DFT results

crystal & space group & system & method & ionization energy [eV] \\
\hline
monoclinic ordered Zr$_{0.5}$Ti$_{0.5}$O$_2$ (001) & P2/c, No. 13 & 10.2 Å film & PBE & 6.18 \\
HfSiO4 & P21/c & (001) surface, 10.0 Å film & rSCAN & 6.23 \\
tetragonal Na$_4$SnS$_4$ (001) & P$\bar{4}$2$_1$c, No. 114 & 7.0 Å film & WC & 5.73 \\
InAl3N4 & P3m1 & (11-20) surface, 6.4 Å film & PBE & 5.52 \\